[r2SCAN meta-GGA] a-In-Ga-O (cation ratio In:Ga = 3:1), O atom (bonded to 4 In; 2.39 Å from the defect) at an O vacancy with one H 3.2 Å away (charge -1; as H on metal; the missing O was bonded to 4 In; the metals nearest to the vacant site are In at 1.8 Å, In at 1.8 Å, In at 2.4 Å, In at 3.8 Å and In at 3.8 Å) (remark: such values missed their lab check; a learned potential made the glass; metals trap two of the electrons, and in HSE06 such forms are almost never as stable as charge +1): ¹⁷O NMR quadrupolar coupling parameter C_Q = -2.62 MHz, ηQ = 0.70
[HSE06 on r2SCAN geometries] a-In-Zn-O (cation ratio In:Zn = 2:1), O atom (bonded to 2 In and 1 Zn; 3.41 Å from the defect) at an O vacancy with one H 2.7 Å away (charge -1; as H on metal; the missing O was bonded to 3 In and 1 Zn; the metals nearest to the vacant site are In at 1.5 Å, In at 2.1 Å, Zn at 2.2 Å, In at 2.4 Å and In at 3.7 Å) (remark: such values missed their lab check; a learned potential made the glass; it may ionize in a larger cell; metals trap two of the electrons, and in HSE06 such forms are almost never as stable as charge +1): ¹⁷O NMR quadrupolar coupling parameter C_Q = 4.92 MHz
[LAK on r2SCAN geometries] amorphous In-Zn oxide (In:Zn = 1:3), O atom (bonded to 3 In; 3.15 Å from the defect) at an O vacancy holding two H (charge 0; as two H on metals; the missing O was bonded to 1 In and 3 Zn; nearest metals In at 2.0 Å, Zn at 2.1 Å, Zn at 2.1 Å, Zn at 2.3 Å and In at 3.3 Å) (remark: such values missed their lab check; a learned potential made the glass): ¹⁷O NMR quadrupolar coupling parameter C_Q = 4.23 MHz
[LAK on r2SCAN geometries] amorphous multicomponent oxide with In, Ga and Zn cations in a mole ratio of 5:1:3, O atom (bonded to 1 In, 1 Ga and 2 Zn; 3.62 Å from the defect) at interstitial H (charge +1; as a hydroxyl; nearest metals Zn at 2.3 Å, Zn at 2.4 Å, Zn at 2.6 Å, In at 2.8 Å and Zn at 3.0 Å) (remark: such values missed their lab check; a learned potential made the glass): ¹⁷O NMR quadrupolar coupling parameter C_Q = -3.83 MHz
[HSE06 on r2SCAN geometries] amorphous multicomponent oxide with In, Ga and Zn cations in a mole ratio of 1:3:6, O atom (bonded to 2 Ga and 1 Zn; 2.89 Å from the defect) at an O vacancy holding two H (charge 0; as two H on metals; the missing O was bonded to 2 Ga and 1 Zn; nearest metals Ga at 1.8 Å, Ga at 1.9 Å, Zn at 2.5 Å, Ga at 2.6 Å and Zn at 3.2 Å) (remark: such values missed their lab check; a learned potential made the glass): ¹⁷O NMR quadrupolar coupling parameter C_Q = 5.32 MHz
[HSE06 on r2SCAN geometries] a-Ga-Zn-O (cation ratio Ga:Zn = 1:5), O atom (bonded to 2 Ga and 1 Zn; to 2 Ga and 2 Zn without the defect; 3.85 Å from the defect) at interstitial H (charge -1; as a hydroxyl; nearest metals Zn at 2.3 Å, Zn at 2.5 Å, Zn at 2.8 Å, Zn at 3.0 Å and Zn at 3.4 Å) (remark: such values missed their lab check; a learned potential made the glass; metals trap two of the electrons, and in HSE06 such forms are almost never as stable as charge +1; includes a lasting rearrangement of the glass): ¹⁷O NMR quadrupolar coupling parameter C_Q = 4.48 MHz
[LAK on r2SCAN geometries] amorphous multicomponent oxide with In, Ga and Zn cations in a mole ratio of 2:3:1, O atom (bonded to 1 In and 2 Ga at 1.84 to 2.08 Å), quenched sample no. 7, free of defects (remark: such values missed their lab check; a learned potential made the glass): ¹⁷O NMR quadrupolar coupling parameter C_Q = 4.87 MHz
[r2SCAN meta-GGA] amorphous In2O3, O atom (bonded to 4 In; 3.45 Å from the defect) at interstitial H (charge -1; as H on metal; nearest metals In at 1.9 Å, In at 2.0 Å, In at 2.9 Å, In at 3.3 Å and In at 3.4 Å) (remark: such values missed their lab check; a learned potential made the glass; the structure isn't a minimum in HSE06; usually not the lowest form at this charge): ¹⁷O NMR quadrupolar coupling parameter C_Q = 2.58 MHz, ηQ = 0.70
[r2SCAN with semicore states] a-Ga-Zn-O (cation ratio Ga:Zn = 1:1), O atom (bonded to 1 Ga and 3 Zn at 1.87 to 2.13 Å), quenched sample no. 5, free of defects (remark: such values missed their lab check; a learned potential made the glass): ¹⁷O NMR quadrupolar coupling parameter C_Q = -3.79 MHz
[LAK on r2SCAN geometries] a-Ga-Zn-O (cation ratio Ga:Zn = 2:1), O atom (bonded to 2 Ga and 1 Zn; 3.73 Å from the defect) at an O vacancy (charge +2; the missing O was bonded to 3 Ga; nearest metals Ga at 2.5 Å, Ga at 3.3 Å, Zn at 3.3 Å, Zn at 3.4 Å and Ga at 3.5 Å) (remark: such values missed their lab check; a learned potential made the glass; includes a lasting rearrangement of the glass): ¹⁷O NMR quadrupolar coupling parameter C_Q = 5.64 MHz
[LAK on r2SCAN geometries] a-In-Zn-O (cation ratio In:Zn = 1:1), O atom (bonded to 2 In and 2 Zn; 3.59 Å from the defect) at interstitial H (charge +1; as a hydroxyl; nearest metals Zn at 2.5 Å, In at 2.6 Å, In at 2.6 Å, In at 2.7 Å and In at 3.1 Å) (remark: such values missed their lab check; a learned potential made the glass; includes a lasting rearrangement of the glass): ¹⁷O NMR quadrupolar coupling parameter C_Q = 2.83 MHz
[HSE06 on r2SCAN geometries] amorphous Ga2O3, O atom (bonded to 3 Ga; 2.65 Å from the defect) at an O vacancy holding one H (charge +1; as H on metal; the missing O was bonded to 3 Ga; nearest metals Ga at 1.9 Å, Ga at 2.2 Å, Ga at 2.6 Å, Ga at 2.7 Å and Ga at 2.9 Å) (remark: such values missed their lab check; a learned potential made the glass): ¹⁷O NMR quadrupolar coupling parameter C_Q = 5.32 MHz